Computed values

r²SCAN predicts that Ce1 Ru1 Si3 (#107) has a Si 3p orbital occupancy per atom of 2.6 and a DOS-weighted average of E − EF over occupied Si 3p states of -3.64 eV.